DFT-LDA predicts that the (101) facet of ThCr2Si2-type SrCo₂P₂ (3.5 Å film) has a largest atomic spin magnetic moment of 0.558 μB.
r2SCAN meta-GGA predicts that a neutral Hf vacancy (site 1 of 3) in triclinic ordered Hf₀.₇₅Zr₀.₂₅O₂ (P1) (36-atom cell) (remark: doubtful) has a calculated maximum bandgap in the neighbourhood of the Fermi energy of 3.058 eV and a calculated energy separation between the highest filled and lowest empty states of 0.000 eV.
PBE0@PBE predicts that the (112̄0) facet of wurtzite gallium nitride (11.1 Å film) has an EA of 3.32 eV. As measured, GaN (P63mc) has an electron affinity of 4.1 eV.
PBE+D3(BJ) predicts that SnPtS3Se (Pm) has a calculated Eg^dir of 0.878 eV.
revPBE gives the (010) facet of monoclinic ordered GeS₀.₅Te₀.₅ (Cm) (8.1 Å film) an ionisation energy of 4.78 eV.
SevenNet-l3i5+D3(BJ) (machine-learned potential) predicts that a neutral Se vacancy in trigonal selenium (27-atom cell, from the pure elements) has a formation energy E_f of 0.87 eV.
MACE-MPA-0 (machine-learned potential) gives monoclinic In₄Ga₂As₅P (Cm) a Voigt–Reuss–Hill shear modulus of 24.83 GPa, a Young's modulus (Voigt–Reuss–Hill average) of 65.06 GPa, a largest normal-mode wavenumber at the simulation cell's Brillouin-zone center of 306.8 1/cm, an energy of mixing ΔE_mix (reference states: In₂GaP₃ and In₂GaAs₃, both in space group Imm2) of -0.165 meV/atom, a VRH Poisson's ratio of 0.310 and an empirically estimated Vickers hardness of 3.749 GPa.
DFT (PBEsol) gives the (110) facet of Heusler LaCu₂In (9.6 Å film) a density of states within about 0.2 eV of the Fermi energy of 0.707 states/eV per atom.